First-principles data

When CsLaCdTe3 (#63) is calculated with r2SCAN, the computed widest gap near the Fermi level is 2.159 eV and the computed gap between filled and empty levels is 2.159 eV.
When In substituting for Ta in TaS2 (R-3m) (1 in 8) is calculated with HSE06+D3(BJ), the substitution energy is 2.8 eV.
We ran HSE06 on Rh5Zn (101) (#123) (5.2 Å slab) (remark: doubtful: it includes the strain energy of another functional's geometry) and found that its surface energy is 2.3 J/m2.
When TiTa2C2 (#15) is calculated with PET-OMAD-S (machine-learned potential), the lowest optical phonon at the zone centre (negative if imaginary) is 108.7 cm⁻¹.
We ran r2SCAN+rVV10 on the (110) surface of MnNiSn (F-43m) (4.1 Å film) and found that its work function is 4.3 eV.
When Ru substituting for Co in CoNiSi4 (Pmmn) (1 in 4) is calculated with r2SCAN, the density of states within about 0.4 eV of the Fermi level is 0.217 states/eV per atom.
We ran PBEsol on Fe4Se3S3 (#155) and found that its formation energy is -0.4 eV/atom.
When Ta substituting for Al in monoclinic AlNbO4 (C2/m) (1 in 6) is calculated with PET-OMat-S+D3(BJ) (machine-learned potential), the substitution energy is 2.0 eV.